Formula; Symmetry; Theory; Remark; Total magnetic moment per atom [μB/atom]
SiO₂; P2; r2SCAN+rVV10; -; 0.00
GaMoLa; Cmcm; r²SCAN; the magnetic order is undecided; 0.05